Computed values

## bare Mo(110), band of the Si-Cl stretch of Cl bonded to Si (mixed with the Mo-Si stretch of Si bonded to three Cl and Mo; one mode per cell) at the reacting site after the step SiCl4 → SiCl3* + Cl*, 1.1 nm² cell
PBEsol results
remark: not checked against measurements; the product may have lower forms
infrared intensity per cell for polarization perpendicular to the surface: 81 km/mol

## wurtzite GaN, S replacing N neighboring Cd replacing Ga, charge +1, spin 1/2, about C1 symmetry, nucleus: Ga with 4 N at 1.93 to 1.95 Å, 1.95 Å from the atom with the most spin, the lower in isotropic coupling's size of 2 such
DD-PBE0 on HSE06 geometries results
CQ(⁶⁹Ga): 11.1 MHz
spin density integrated over the atom's Voronoi cell: -0.003 electrons

## SiO2 on (001) silicon (model 3), Si atom (bonded to 1 H at 1.48 Å and 3 Si at 2.32 to 2.33 Å; bonded to the added H; 2.0 Å into the Si from the interface) at a Si vacancy with added 2 H (charge 0; 3.4 Å into the Si from the interface) in a stack
HSE06 results
remark: one small model of the interface
silicon partial atomic charge (IAO scheme, ground state): -0.01 e

## amorphous mixed oxide of indium, gallium and zinc in the atomic proportions 2:1:3, O atom (bonded to 3 In and 1 Zn; 2.82 Å from the defect) at an O vacancy (charge 0; the missing O was bonded to 2 In, 1 Ga and 1 Zn; nearest metals In at 1.7 Å, Zn at 1.9 Å, Ga at 2.1 Å, In at 2.7 Å and Zn at 3.7 Å)
r2SCAN results
remark: not checked against measurements; a learned potential made the glass; with the core hole its sign may differ
initial-state O 1s core-level binding energy shift relative to the O average in the defect-free film: -0.09 eV
O 1s binding energy shift in the initial-state approximation, relative to the same atom without the defect: -0.03 eV

## NH2 adsorbed on the Ir(211) surface with 1.6 preadsorbed acetylacetonate ligands per nm², 1.82 nm² cell, acac: acetylacetonate
rev-vdW-DF2 results
remark: the layer has a lower arrangement that the search missed; the search may have missed a lower arrangement of the layer
total net Bader charge summed over the adsorbate atoms: -0.24 e
work function change upon adsorption, ΔΦ: -0.19 eV
upper end of the adsorbate's harmonic vibrational spectrum: 3453 cm⁻¹

## sinoite (Si2N2O), C replacing N neighboring C replacing N, charge -1, spin 1/2, about C1 symmetry, nucleus: C with 3 Si at 1.75 to 1.76 Å, part of the defect, 2.82 Å from the atom with the most spin
PBEsol on HSE06 geometries results
¹³C Fermi contact term a: 50.7 MHz
¹³C anisotropic hyperfine parameter b (A∥ = a + 2b): 21.7 MHz
spin density integrated over the atom's Voronoi cell: 0.253 electrons

## AlH(CH3)2 surface species on a Ni2Al3(10-11) slab with aluminum termination
detailed balance with unit sticking on RPBE//rev-vdW-DF2 results
remark: the same calculation in rev-vdW-DF2 missed its lab check on binding energies
log10(kd/s⁻¹) for desorption at 200 °C: 3.7
log10(kd/s⁻¹) for desorption at 300 °C: 5.9
log10(kd/s⁻¹) for desorption at 400 °C: 7.5

## a-InZnO (In:Zn = 1:2), O atom (bonded to 2 In and 2 Zn; 3.69 Å from the defect) at an O vacancy holding one H (charge -1; as H on metal; the missing O was bonded to 2 In and 2 Zn; nearest metals Zn at 1.9 Å, In at 2.1 Å, In at 2.3 Å, Zn at 2.7 Å and Zn at 3.2 Å)
r2SCAN results
remark: such values missed their lab check; a learned potential made the glass; it may ionize in a larger cell; metals trap two of the electrons, and in HSE06 such forms are almost never as stable as charge +1
¹⁷O quadrupole coupling constant (C_Q): 1.25 MHz
asymmetry parameter η of the electric field gradient tensor: 0.43

## the aqueous cleavage of the Si-N bond of Si(NH2)2(OH)-NHSiH3 (a cluster model of silicon nitride) by water, 6 further explicit waters, in pure water, associative path
ωB97M-V/C-PCM//B3LYP-D4 results
remark: this method missed its lab check
ΔG(separated reactants → reactant complex) at 25 °C: 24.1 kJ/mol
Gibbs free energy at 25 °C of adduct intermediate Int1 referenced to the infinitely separated reactants: 54.4 kJ/mol
Gibbs energy ΔG of the 2nd intermediate (addition complex) relative to the infinitely separated reactants at 25 °C: 55.6 kJ/mol
relative free energy ΔG of the adduct INT3 at 25 °C with the separated reactants as reference: -7.2 kJ/mol
G_rel of the 4th TS (H transfer, 25 °C, zero at separated reactants): 33.4 kJ/mol
free energy ΔG of the fourth reaction intermediate referenced to infinitely separated reactants (adduct, 25 °C): 37.7 kJ/mol

## m-ZrO2, Ta replacing Zr neighboring Cl replacing O, charge -1, spin 1/2, on the O site with 3 Zr at a mean 2.09 Å, about C1 symmetry, nucleus: Cl with 1 Ta at 2.39 Å, 2 Zr at 2.45 to 2.60 Å and 3 O at 2.62 to 2.73 Å, part of the defect, 2.39 Å from the atom with the most spin
HSE06 results
remark: this charge is never the stable one; the isotropic part lacks core polarization; in a test radical the isotropic part was over 25% off the all-electron value
a_iso(³⁵Cl): -0.31 MHz
anisotropic ³⁵Cl hyperfine parameter b (A∥ = a + 2b): -0.91 MHz

## interstitial O near the interface of amorphous HfO2 on amorphous Al2O3, 0.9 Å into the amorphous HfO2 from interface 1, bonded to 1 Hf + 1 O at charge +2, bonded to 2 Al + 1 Hf at charge -2, Fermi level at the VBM of amorphous HfO2, against O2 molecules
r2SCAN results
remark: one site in one model; includes a wider rearrangement of the stack; not converged with the cell's size; not checked against measurements
defect formation energy in charge state +1: 0.05 eV
defect formation energy in charge state 0: 0.86 eV

## Sc segregant at the Al-terminated Mo(110)/α-Al2O3(0001) coincidence interface, 1 solute per 0.77 nm², 11:4 surface unit cell match, twist angle 7.1°, Al2O3 strain 2.4% and -3.9%
r2SCAN results
remark: not checked against measurements; an idealized interface, with no sites tried inside the Al2O3; the cell's two interfaces act on each other across the thin layer
ΔE_seg for the most stable segregation site, bulk Mo substitutional reference (negative = attractive): -2.74 eV

## wurtzite AlN (space group P63mc), B on Al's site next to Li on Al's site, charge -1, spin 1/2, about C1 symmetry, nucleus: Al with 4 N at 1.86 to 1.96 Å, 1.96 Å from the atom with the most spin
r2SCAN on HSE06 geometries results
remark: the isotropic part lacks core polarization
a_iso(²⁷Al): -24.2 MHz
b(²⁷Al) = (A∥ − A_iso)/2: 0.84 MHz

## Si2CN4 (space group Aea2, #41), Co replacing C, μi = μi(pure element) for every species
r2SCAN with HSE06 band edges results
remark: not converged with the cell's size; not checked against measurements
formation energy with the Fermi level at midgap: 4.39 eV
lowest-formation-energy charge state at midgap: 0.00 e

## gas-phase ligand-exchange reaction ReCl5 + SiH(CH3)3 → ReHCl4 + SiCl(CH3)3
ωB97X-D3(BJ) results
length of the newly formed Re–H bond in the first product: 1.63 angstrom
Mayer bond order of the new Re-H bond in the first product: 0.94
Hirshfeld charge of Re in the first product: 0.43 e
Si–Cl internuclear separation for the new bond in the second-listed product: 2.08 angstrom
Mayer bond order (MBO) of the newly formed Si–Cl bond in the second product: 1.09
Hirshfeld charge on Si in the second product: 0.39 e

## α-cristobalite SiO2(101) surface with 4.9 single silanol groups per nm², band of the Si-O stretch of O bonded to In and Si (one mode per cell) at the reacting site after the step In-O-H* + HfCl4 → In-O-HfCl3* + HCl (earlier: InMe3 binds at O-H and loses Me as CH4, then H2O replaces the grafted group's Me with OH, releasing CH4 (twice)), A_cell = 1.6 nm²
PBEsol results
remark: another conformer than in r2SCAN+rVV10; the product may have lower forms
average length of the stretching bonds: 1.599 angstrom